Calculated properties

Formula  Symmetry  Case  Method  Remark  Result
cubic yttrium oxide  No. 206  Bi substitutional on Y, on the Y site with 6 O neighbours at a mean 2.28 Å, net spin 1 μB at charge +1 and 0 μB at charge 0  DD-r2SCAN  one charge is never the lowest (negative U); such values missed their lab check  PL FWHM (0 K, electron capture, initial charge +1) 0.64 eV
monoclinic zirconia  -  As substitutional on Zr, net spin 1 μB at charge 0 and 0 μB at charge -1  DD-r2SCAN  one charge is never the lowest (negative U); such values missed their lab check  PL FWHM (0 K, electron capture, initial charge 0) 0.64 eV
alpha-alumina  No. 167  As substitutional on O, net spin 1 μB at charge 0 and 0 μB at charge -1  DD-r2SCAN  such values missed their lab check  PL FWHM (0 K, electron capture, initial charge 0) 0.73 eV; emission FWHM at 0 K for hole capture in charge state -1 0.72 eV
4H-silicon carbide  -  complex formed by a Cl substitutional on C and a Si vacancy, on the hexagonal site of Si and the quasi-cubic site of C, net spin 1 μB at charge +2 and 2 μB at charge +1  HSE06  the spin is unsure; may be a broken-symmetry spin state; such values missed their lab check  PL FWHM (0 K, electron capture, initial charge +2) 0.33 eV; emission FWHM at 0 K for hole capture in charge state +1 0.33 eV
diamond cubic Si  Fd-3m  Pt on Si's site next to S on Si's site, net spin 0 μB at charge +2 and 1 μB at charge +1  HISS  such values missed their lab check  PL FWHM (0 K, electron capture, initial charge +2) 0.13 eV; emission FWHM at 0 K for hole capture in charge state +1 0.13 eV
β-silicon nitride  -  complex formed by an Al substitutional on Si and a Si-on-N antisite, on the N site with 3 Si neighbours at a mean 1.73 Å, net spin 0 μB at charge +2 and 1 μB at charge +1  r2SCAN  it has rearranged away from the named sites; one charge is never the lowest (negative U); such values missed their lab check  PL FWHM (0 K, electron capture, initial charge +2) 0.51 eV
monoclinic HfO2  P21/c  S on O's site next to interstitial H, on the O site with 3 Hf neighbours at a mean 2.08 Å, net spin 0 μB at charge +3 and 1 μB at charge +2  HSE06  it has rearranged away from the named sites; one charge is never the lowest (negative U); such values missed their lab check  PL FWHM (0 K, electron capture, initial charge +3) 0.59 eV
beta-Ga2O3  C2/m  S on O's site next to a vacancy of Ga, on the Ga site with 4 O neighbours at a mean 1.84 Å and the O site with 3 Ga neighbours at a mean 1.91 Å, net spin 1 μB at charge -2 and 0 μB at charge -3  r2SCAN  one charge is never the lowest (negative U); the host also self-traps holes; such values missed their lab check  emission FWHM at 0 K for hole capture in charge state -3 0.46 eV